First-principles data

CHGNet 0.3.0 (machine-learned potential) predicts that thorium dodecaboride [#225] (under biaxial strain of +2.4% in the (111) plane, other dimensions fixed) has an E_strain of 11.31 meV/atom and an average in-plane normal stress (+ tensile, − compressive) of 9.694 GPa.